Formula & Symmetry & Case & Theory & Result & experimental value \\
\hline
ZnTe & - & gap: HSE06, wavelength: 589, thickness: 500 & HSE06, changed by as much as spin-orbit coupling changes PBE's & calculated band gap including spin-orbit coupling 2.04 eV & band gap 2.26 eV (bulk) \\
Ba₄HfTi₃O₁₂ & Cm & - & r2SCANh & calculated band gap including spin-orbit coupling 3.80 eV; density ρ 6.60 g/cm³; formation energy with respect to competing phases 2 meV per atom & - \\
Ba5Ta4S15 & C2/c & - & HSEsol & calculated band gap including spin-orbit coupling 1.48 eV; density ρ 5.52 g/cm³; formation energy with respect to competing phases 4 meV per atom & - \\
LiAuCl₂ & R-3m & gap: HSE06, wavelength: 589, thickness: 500 & HSE06, changed by as much as spin-orbit coupling changes PBE's & calculated band gap including spin-orbit coupling 3.73 eV & - \\
LaLuS₃ & Cmcm & gap: HSE06, wavelength: 589, thickness: 500 & HSE06, changed by as much as spin-orbit coupling changes PBE's & calculated band gap including spin-orbit coupling 1.53 eV & - \\